Calculated properties

ordered Cd$_{0.25}$Hg$_{0.75}$Te [#121], neutral Hg vacancy defect (Vac$_{Hg}$) (site 1 of 2), 32-atom cell, from the pure elements by PET-MAD-S 1.6 (machine-learned potential) => defect formation energy 1.53 eV
In$_3$Ga$_2$AlN$_6$ [#146], Cd at the Ga position (Cd$_{Ga}$) (site 1 of 2), 1 in 4 by PBEsol+D3(BJ) (remark: doubtful) => net spin moment of the cell 0.279 μB, largest spin moment on one atom 0.033 μB
MgRh$_4$Se$_8$ [#216], (001) facet, 5.2 Å film by rMS-RPBEl => density of states within about 0.2 eV of the Fermi level 0.726 states/eV per atom
SrCaTi$_2$N$_4$ [#99], neutral Ti vacancy defect (Vac$_{Ti}$) (site 1 of 2), 32-atom cell, from the pure elements by DFT-r2SCAN => defect formation energy 11.28 eV
HfPtNiZn [#119] by DFT (LDA) (remark: doubtful: it includes the strain energy of another functional's geometry) => energy of formation -0.68 eV per atom
Cu$_5$Zn$_2$Al, (100)-oriented slab, about 7 Å thick ({110} on the underlying tetragonal axes) by DFT-HSE06 => work function 4.29 eV
Cu$_2$HgGeS$_3$Te [#8], (010) facet, 11.9 Å film by r2SCAN+SOC => electron affinity 4.67 eV
MgCu$_9$In$_2$ [#12], neutral Cu vacancy defect (Vac$_{Cu}$) (site 1 of 3), 36-atom cell by DFT-PBEsol => density of states within about 0.4 eV of the Fermi level 0.378 states/eV per atom
MgYZn$_4$ [#191], neutral Mg self-interstitial (Mg$_{i}$), 36-atom cell by DFT-r2SCAN => density of states within about 0.4 eV of the Fermi level 0.433 states/eV per atom
TaP [I41md], (100) surface, 8.3 Å film by PET-OMAD-S (machine-learned potential) => surface energy 2.96 J/m²
Cu$_2$ZnGeTe$_4$ [#121], Ga at the Cu position (Ga$_{Cu}$), 1 in 8 by DFT-PBEsol => substitution energy 0.37 eV
Pd$_2$Ga$_2$Al [#164] by MACE-MPA-0 (machine-learned potential) => volume 16.5 Å³ per atom
MgNi$_2$P$_2$ [#139], (100) facet, 5.7 Å film by DFT-r2SCAN => density of states within about 0.2 eV of the Fermi level 0.423 states/eV per atom
Pd$_7$Ag [#225] by DFT-r2SCAN => lattice constant a 7.872 Å
VPt3 [Pm-3m] by DFT-r2SCAN => density of states within about 0.4 eV of the Fermi level 0.877 states/eV per atom, spin polarisation near the Fermi level 58.48 %, largest spin moment on one atom 1.736 μB [measured: VPt3 (phase not stated): ordered moment 1 μB (for V, 1.7 K, atomically ordered)]
calcium pyroniobate [#12] by r2SCAN+rVV10 (remark: doubtful) => hole mass (harmonic mean over directions) 1.931 m_e
Sr$_3$AuIn$_3$Ge$_2$ [#189], (10$\bar{1}$0) facet, 13.0 Å film by DFT-PBEsol => work function 2.86 eV
CoPtCu [#99], (110) facet, 5.7 Å film by DFT-r2SCAN => net moment 0.76 μB per atom
Hf4CoZn [P4/mmm] by GAM => net moment 0.11 μB per atom
LaCrAs$_2$, (11$\bar{2}$0)-oriented slab, about 8 Å thick (on the ordered crystal's own axes) by DFT-r2SCAN => calculated band gap 0.00 eV
YWB4 [Pbam], Zr substituting for Y, 1 in 8 by AM05 => calculated gap between filled and empty levels 0.000 eV
orthorhombic ruthenium diboride, Ca at the Ru position (Ca$_{Ru}$), 1 in 8 by r2SCAN+SOC (remark: doubtful: it includes the strain energy of another functional's geometry) => substitution energy 4.58 eV
Sr$_2$Rh$_4$GeSb$_3$ [#115], neutral Rh vacancy defect (Vac$_{Rh}$) (site 1 of 3), 30-atom cell by DFT-r2SCAN => mean outward shift of the defect site's first shell of neighbours -0.084 Å, largest shift of a host atom 0.117 Å
Au$_2$Ag [#141], neutral Au vacancy defect (Vac$_{Au}$) (next to 6 Ag and 6 Au), 24-atom cell by DFT-r2SCAN => density of states within about 0.4 eV of the Fermi level 0.300 states/eV per atom